Calculated properties

Within r²SCAN+rVV10, lead-doped Hf0.5Zr0.5O2 in the polar Pca2_1 phase, Pb on 3.12% of cation sites with compensating V_O on 1.56% of O sites (zero stress, single Zr16Hf15PbO63 SQS, homogeneous polarization switching via the tetragonal phase) is found to have a mean anion displacement between the two polarization states, relative to the cations of 0.523 Å and an effective anion charge averaged over the switching path of -1.98 e.
Within PBEsol on HSE06 geometries, As on Si's site next to F on O's site in α-quartz SiO2 (space group P3221) (charge -1, spin 1/2, about C1 symmetry, nucleus: O with 1 Si at 1.58 Å and 1 As at 2.04 Å, 2.04 Å from the atom with the most spin) (remark: this charge is never the stable one) is found to have an a_iso(¹⁷O) of -29.2 MHz, a ¹⁷O anisotropic hfi parameter (A∥ − a)/2 of -10.8 MHz and a Voronoi spin population of the atom of 0.075 electrons.
wurtzite Al0.83Sc0.17N with oxygen substituted on 6.25% of anion sites and a compensating cation-vacancy concentration of 2.08% of cation sites (zero pressure, one Al39Sc8N45O3 SQS) was studied in r²SCAN+rVV10, where its mean BEC of Al perpendicular to c equals 2.58 e, its average cc component of the Born effective charge tensor of Al equals 2.71 e, its mean BEC of Sc perpendicular to c equals 2.95 e, its average cc component of the Born effective charge tensor of Sc equals 3.31 e, its mean BEC of N perpendicular to c equals -2.61 e and its average cc component of the Born effective charge tensor of N equals -2.80 e.
The point defect B_Si in FeSi-type RuSi (space group P2_13, cubic) was studied in r2SCAN, where its Bader charge on B for defect charge state q = -1 equals -0.04 e.